Zr4IrRh2Co intermetallic [Pm]; HSEsol; theoretical bandgap energy: 0.00 eV
calcium palladium silicide (Ca2Pd6Si) [R-3m], (0001) surface, 10.1 Å film; DFT-HSE06; DOS within ~0.2 eV of EF: 0.243 states/eV per atom
Ca2MgCu3Sn4 intermetallic [C222], hafnium on the calcium site, 1 in 6; optPBE-vdW (remark: doubtful: it includes the strain energy of another functional's geometry); substitution energy: 2.12 eV
copper mercury fluoride (CuHgF5) [P-1]; DFT-HSE06; theoretical highest occupied to lowest unoccupied eigenvalue gap: 2.305 eV; maximum site-projected spin moment: 1.275 Bohr magnetons
lithium yttrium copper phosphide (LiYCu2P2), (10-10)-oriented slab, about 14 Å thick; DFT-r2SCAN; theoretical bandgap energy: 0.00 eV
In3GaSe3S [Pmc2_1], nanosheet, 1 layer; HSE06+D3 (remark: doubtful); electron affinity (EA): 4.12 eV
hafnium tin sulfide (HfSn2S6), nanosheet; DFT-r2SCAN; electron affinity (EA): 5.78 eV
Ta4MnNb5Ni2 [C2/m]; DFT-HSE06; formation enthalpy: 0.19 eV per atom
strontium scandium silver telluride (SrScAgTe3) [P2_1/m], (001) surface, 9.5 Å film; DFT-r2SCAN; electron affinity (EA): 4.01 eV
cesium gold manganese bromide (Cs2AuMnBr6) [I4/mmm], (100) surface, 15.4 Å film; DFT-HSE06; mean NN distance: 2.716 angstrom; slab thickness between the outermost nuclei: 15.52 angstrom; shortest nearest-neighbor distance: 2.409 angstrom
MgZrAg [P4/nmm], (110) surface, 11.6 Å film; DFT-HSE06; E_vac − EF: 3.94 eV
D022 VAl3, silver on the aluminum site (site 1 of 2), 1 in 27; DFT-r2SCAN; DOS within ~0.4 eV of EF: 0.367 states/eV per atom
CuGeAsS [R3m], phosphorus on the arsenic site, 25% P; DFT-r2SCAN; a-axis lattice constant: 3.820 angstrom; c: 18.72 angstrom; average distance from the dopant site to its 4 nearest neighbors: 2.358 angstrom; lattice volume change on a per-atom basis: -1.704 %
ZrSnSSe3 [Pm]; r²SCAN+D3(BJ); directional harmonic mean hole mass ⟨1/mh*⟩⁻¹: 0.542 m₀
TiTa2NbMo4 intermetallic [R-3m], (11-20) surface, 9.0 Å film; r²SCAN+SOC (remark: doubtful: it includes the strain energy of another functional's geometry); E_surf: 2.65 J m⁻²
platinum zinc germanide (Pt2ZnGe2) [P-3m1], (10-10) surface, 11.2 Å film; DFT-HSE06 (remark: doubtful: it includes the strain energy of another functional's geometry); E_surf: 1.18 J m⁻²
SrTcO3 [Imma], neutral O vacancy (4-fold site), 30-atom cell, from the pure elements; DFT-r2SCAN; formation enthalpy: 4.44 eV
Sc4ZrCu intermetallic [P4/mmm], neutral nitrogen interstitial, 24-atom cell, from the pure elements; BLYP (remark: doubtful: it includes the strain energy of another functional's geometry); formation enthalpy: -4.12 eV
NpPt [Cmcm], (010) surface, 20.6 Å film; DFT-r2SCAN (remark: doubtful: the cells may be in different spin or electronic states, so their differences needn't come from the stated change); E_vac − EF: 3.15 eV
AsO2, selenium on the oxygen site (site 1 of 3) in a sheet, 1 in 16; DFT-PBEsol (remark: doubtful); electron affinity (EA): 4.42 eV
V5RuGa2 intermetallic [P-4m2], neutral oxygen interstitial, 32-atom cell, from the pure elements; DFT-HSE06 (remark: doubtful: it includes the strain energy of another functional's geometry); formation enthalpy: -2.47 eV
Sn2GeC [C2/m]; DFT-r2SCAN; DOS within ~0.4 eV of EF: 0.116 states/eV per atom
scandium aluminum nitride (ScAlN2) [P3m1], (11-20) surface, 6.6 Å film; mBEEF (remark: doubtful: it includes the strain energy of another functional's geometry); E_surf: 1.49 J m⁻²
lanthanum gold aluminum germanide (La2AuAl6Ge4) [R-3m], neutral aluminum antisite on the gold site, 52-atom cell, from the pure elements; DFT-PBEsol (remark: doubtful); formation enthalpy: 2.50 eV
TlAsTe2 [R3m], neutral As-on-Te antisite (site 1 of 2), 28-atom cell, from the pure elements; DFT-HSE06 (remark: doubtful: it includes the strain energy of another functional's geometry); formation enthalpy: 0.87 eV
CdCN2 [R-3m]; HISS; theoretical widest gap in the density of states around EF: 4.334 eV; theoretical highest occupied to lowest unoccupied eigenvalue gap: 4.334 eV
Hf6Si2P [P-62m]; PET-OMat-S (machine-learned potential); min. optical phonon freq. at Γ (imag. as negative): 88.61 1/cm
Ba2Zn intermetallic [I4/mmm], (110) surface, 8.6 Å film; r²SCAN+SOC; E_vac − EF: 2.49 eV
Ca2Au6Sb [P-3m1]; SevenNet-l3i5 (machine-learned potential); formation enthalpy: -0.53 eV per atom
TiTeSe4O12 [P-1]; DFT-r2SCAN; onset energy of strong light absorption (abs. coeff. 10/μm): 3.299 eV; reflectivity at 589 nm: 17.10 %; index of refraction n for 589 nm light: 2.410; imaginary part of the refractive index at 589 nm: 0.008; index of refraction n for 193 nm light: 1.950; imaginary part of the refractive index at 193 nm: 1.248
MoSSe [R3m], sheet, 2 layers; HSE06+D3 (remark: doubtful); valence band maximum below the vacuum level: 5.12 eV
Pt2SnBi [P-6m2]; AM05 (remark: doubtful: it includes the strain energy of another functional's geometry); formation enthalpy: -0.31 eV per atom